Calculated properties

splitting of the germanium model compound Ge(GeH3)(OH)2-GeH3 at the Ge-Ge bond by the OH⁻ anion in water, 1 further explicit water, etchant at 1 mol/L, associative path; LC-ωPBE-D3(BJ)/SMD//B3LYP-D4 (remark: this method missed its lab check; with so few waters the separated reactants lie too high, so the etchant seems too reactive); Gibbs free energy of the reactant complex relative to the separated reactants at 25 °C -7.0 kJ mol⁻¹; relative Gibbs energy of TS1 (Ge-O bond forming and H transfer, 25 °C, separated reactants taken as zero) 20.5 kJ mol⁻¹; free energy of intermediate 1 (adduct) at 25 °C with respect to the separated reactants 14.2 kJ mol⁻¹; free energy of the Ge–Ge cleavage transition state TS2 at 25 °C relative to the reactants at infinite separation 43.5 kJ mol⁻¹; Gibbs energy of the 2nd intermediate with respect to the infinitely separated reactants at 25 °C (bond ruptured, new group attached to the centre) 36.9 kJ mol⁻¹; TS3 free energy referenced to the free reactants (H transfer, 25 °C) 58.0 kJ mol⁻¹
lone Ag adatom at a step of Pt(100) whose edge runs along a close-packed row; PBEsol (remark: the same calculation in r2SCAN+rVV10 missed its lab check on barriers); terrace hopping barrier, upper terrace 0.584 eV; ledge diffusion barrier, hopping at the foot of the step 0.372 eV; barrier for adatom descent by rolling over the step edge, from the upper-edge site 0.674 eV; saddle-point energy for hopping down the step relative to the terrace-diffusion saddle point 0.098 eV
reaction ScCp3* → ScCp2* + (Cp)* on Al/Sc-terminated Al3Sc(111) precovered with 6.9 CH3 per nm², 2.03 nm² cell; RPBE//rev-vdW-DF2 (remark: the surface itself rearranges; the layer rearranges into a higher form than its reference, and a lower one may exist; any barrier to entering the layer is left out; only an estimate, as no saddle converged); E_a,app (from the gas-phase reactant) 1.78 eV
single S atom inserted into amorphous W2N, in one cell, at the highest saddle of the easiest endless path, with nearby atoms W 2.29, W 2.35, W 2.38, W 2.40, W 2.40, N 2.48, N 2.59 Å away, without zero-point energy; RPBE on rescaled r2SCAN geometries (remark: not checked against measurements; the glass itself settled at a saddle, which makes this unsure; a cell of the glass isn't fully settled; the settled glass's own saddles weren't calculated, which makes the barrier unsure; for H in metallic glasses such barriers are mostly above the measured ones; a learned potential made the glass); activation energy Q_p for permeation from gaseous triplet S2 on a per-atom basis 2.70 eV
a-InGaO (In:Ga = 1:2), Ga atom (neighbours O at 1.81, 1.85 and 1.90 Å; H at 1.58 Å; nearest metal In at 2.95 Å; 1.58 Å from the defect) at an O vacancy holding one H (charge 0; as H on metal; the missing O was bonded to 1 In and 3 Ga; nearest metals Ga at 1.4 Å, Ga at 2.2 Å, In at 2.3 Å, Ga at 2.7 Å and Ga at 3.3 Å); HSE06 on r2SCAN geometries (remark: a learned potential made the glass; it may ionize in a larger cell; this form is never the stable one in HSE06); site-projected s spin magnetisation (PAW sphere) 0.044 electrons; p-orbital spin population in the atom's PAW sphere 0.044 electrons; spin-up minus spin-down d occupation in the atom's PAW sphere 0.001 electrons
bare Cu(111), C atom (bonded to 3 H and C; one of 3 alike) of intact adsorbed AsH2(tBu), coverage 1.14 per nm²; r2SCAN ΔSCF on r2SCAN+rVV10 geometries (remark: not checked against measurements; the hole is probably overscreened in this small cell); core-level C 1s binding-energy shift (relative to C bonded to 3 H and C in gaseous AsH2(tBu), after adding the adsorbate-free surface's work function) -0.73 eV; final-state (screening) part of the C 1s shift (relative to C bonded to 3 H and C in gaseous AsH2(tBu), after adding the adsorbate-free surface's work function) -1.92 eV
Ni at the coincidence interface of Rh(111) with Ta-terminated WC-type TaN(0001), substituting on the most compressed Rh site, one solute atom per 1.00 nm², matched at 16:13 surface cells, rotated by 13.9°, TaN strained by 1.5% and 1.5%; r²SCAN (remark: not checked against measurements; an idealized interface, with no sites tried inside the TaN); segregation energy relative to a substitutional site in bulk Rh (negative = favorable segregation) -0.12 eV
SiCl3–H bond-breaking step SiHCl3* → SiCl3* + H* on Si-terminated NbSi2(10-12) with 3.9 CH3O nm⁻² preadsorbed, 1.53 nm² cell; rev-vdW-DF2 (remark: this method missed its lab check on clean surfaces' barriers; the saddle is mainly another motion than the bond's breaking); E_a,app (from the gas-phase reactant) -0.27 eV
low-density a-InGaZnO4 model with ρ = 5.53 g·cm⁻³, In atom (bonded to 6 O; 3.33 Å from the defect) at two interstitial H from a split H2 (charge 0; as one H on metal and a hydroxyl; the metals nearest to either H are Zn at 1.6 Å, Ga at 2.4 Å, Zn at 2.5 Å, Ga at 2.6 Å and Zn at 2.7 Å); LAK on r2SCAN geometries (remark: such values missed their lab check, which had only other elements; a learned potential made the glass); quadrupole coupling constant C_Q of ¹¹⁵In 136 MHz
gas-phase dissociation Mo(CO)5(thf)⁺ → Mo(CO)5⁺ + THF, thf: tetrahydrofuran; ωB97M-V//ωB97X-D3(BJ) (remark: not checked against measurements; far from the other functionals); dissociation energy D_0 2.07 eV
[NiCl(H2O)5]²⁺(aq) + e⁻ ⇌ [NiCl(H2O)5]⁺(aq); LC-ωPBE-D3(BJ)/SMD//B3LYP-D4 with no outer waters and a literature proton hydration energy (remark: the same calculation in ωB97M-V/SMD missed its lab check; the method's mean absolute error on like measurements is 0.44 V; spin-contaminated); standard half-cell reduction potential versus SHE 3.08 V
gaseous Ni(OH)(dmamp), name: (1-dimethylamino-2-methyl-2-propoxo)(hydroxo)nickel; B2GP-PLYP-D3(BJ)//ωB97X-D3(BJ) (remark: not checked against measurements; an electronic state is unsure); first vertical ionization energy 8.88 eV